Calculations on Fe5Pt4Ni in #47 (under biaxial strain of +3.6% in the (001) plane, other dimensions fixed) with HSE06 hybrid DFT yield a calculated energy gap of 0.00 eV. With DFT-LDA, we obtain for SnSiS2Se2 in #12 a calculated energy gap of 0.00 eV. Calculations on AgInTe2 in I-42d (at 3 GPa) with DFT (PBEsol) yield a calculated energy gap of 0.22 eV. In the lab, AgInTe2 (I-42d) at ambient pressure shows a band gap of 1.0 eV (bulk). Calculations on Hf8NiCu3 in P4/mmm with HSE06 hybrid DFT yield a calculated energy gap of 0.00 eV. With DFT-LDA, we obtain for monteponite (CdO) (under biaxial strain of +2% in the (110) plane, other dimensions fixed) a calculated energy gap of 0.00 eV. In experiments on unstrained CdO (rock-salt, Fm-3m), the band gap is 0.8 eV (298 K, indirect). With HSE06 hybrid DFT, we obtain for SbGa3N4 in #8 a calculated energy gap of 2.13 eV. Calculations on Nb2WMo5 in #44 with HSE06 hybrid DFT yield a calculated energy gap of 0.00 eV. Calculations on HgSnSeTe in #38 with DFT-LDA yield a calculated energy gap of 0.00 eV. Calculations on TaNb3Pt8 in #71 with HSE12s yield a calculated energy gap of 0.00 eV. Calculations on ZrV2WN2 in #51 with HSE06 hybrid DFT yield a calculated energy gap of 0.00 eV. Calculations on PbSnS2 in #38 (biaxially strained by -1% in the (001) plane) with rSCAN yield a calculated energy gap of 0.56 eV. In experiments on unstrained PbSnS2 (Pnma), the optical gap is 1.05 eV. With HSE06 hybrid DFT, we obtain for Ag4Au5Zn in #10 (+1% axial strain along [100] at fixed cross-section) a calculated energy gap of 0.00 eV. With HSE06 hybrid DFT, we obtain for Nb2PbO6 in #15 a calculated energy gap of 3.98 eV. With HSE06 hybrid DFT, we obtain for Ag2Li2TiS4 in I-42m (-2% uniaxial strain along [001]) a calculated energy gap of 2.89 eV. With HSE06 hybrid DFT, we obtain for SrCa3Hf4Sb8 in #166 (external pressure of 2 GPa) a calculated energy gap of 0.00 eV. With rVV10, we obtain for C4H6N6O3 in #15 (biaxially strained by +1.2% in the (001) plane) a calculated energy gap of 2.08 eV.